Calculated properties

Within r2SCAN, RuMoV in P4/nmm is found to have a net magnetic moment of 0.00 μB per atom.
cesium hydrogen selenide in P21/m was studied in r2SCAN+rVV10, where its formation energy equals -0.87 eV per atom. Experimentally, CsSeH (Pm-3m) has a formation enthalpy of -36.7 kcal/mol (298 K).
Zn5PtNi4 in P4/mmm was studied in r2SCAN, where its plasma frequency equals 6.04 eV, its rms Fermi velocity equals 7.97 ×10⁵ m/s, its resistivity times mean free path equals 11.4 ×10⁻¹⁶ Ω m², its lowest plasma frequency equals 5.60 eV, its highest plasma frequency equals 6.82 eV and its resistivity times mean free path along best axis equals 8.80 ×10⁻¹⁶ Ω m².
Within r2SCAN, MgCu2-type Al2Tm is found to have an absorption of a small sphere in water (400 to 700 nm) of 11 μm²/μm³ and an absorption of a small sphere in water (700 to 1350 nm) of 3.9 μm²/μm³.
La2Ag3ZnGa4 in P-4m2 was studied in r2SCAN, where its interband ε2 (0.5 eV) equals 53, its interband ε2 (0.75 eV) equals 41, its interband ε2 (1 eV) equals 27, its interband ε2 (1.25 eV) equals 22, its interband ε2 (1.5 eV) equals 20 and its interband ε2 (2 eV) equals 16.
CoYGe in Pnma was studied in r2SCAN, where its log moment slope with log volume equals 2.12 and its hydrostatic bulk modulus equals 92.8 GPa.
Rh4Y3 in R-3 was studied in r2SCAN, where its formation energy equals -0.75 eV per atom.
Within r2SCAN, Pt3Rh2 in I4/mmm is found to have a mean Bader basin volume (Rh) of 13.4 Å³ and a mean Bader basin volume (Pt) of 15.6 Å³.
Within r2SCAN, Al2MoTi2 in C2/m is found to have a mean interband ε2 from 800 to 2500 nm of 50.
Within r2SCAN, SnAlLa6 in P4/mmm is found to have a shear modulus of 23.8 GPa, a Young's modulus of 59.7 GPa, a Poisson ratio of 0.26, a density of 6.41 g/cm³, a hydrostatic bulk modulus of 40.8 GPa and a universal anisotropy index of 0.37.
Within r2SCAN, Cu2C2N3H2Cl2 in Imma is found to have a states at the Fermi level of 0.057 per eV per atom.
Ti5S2 in C2/c was studied in r2SCAN, where its formation energy equals -0.97 eV per atom.